| compound | case | theory | remark | s-projected atomic spin population (PAW sphere) [electrons] | p component of the local spin magnetization in the PAW sphere [electrons] | d spin density integrated over the atom's PAW sphere [electrons] |
|---|---|---|---|---|---|---|
| amorphous InGaZnO4 (a-InGaZnO4) | In atom (neighbours O at 2.09, 2.11, 2.14, 2.20, 2.23 and 2.37 Å; nearest metal In at 3.02 Å; 4.89 Å from the defect) at an O vacancy (charge +1; the missing O was bonded to 1 Ga and 2 Zn; nearest metals Zn at 1.8 Å, Zn at 2.6 Å, Ga at 3.5 Å, Zn at 3.6 Å and Zn at 3.6 Å) | LAK on r2SCAN geometries | a learned potential made the glass; it may ionize in a larger cell; this form is never the stable one in HSE06 | 0.001 | 0.001 | 0.000 |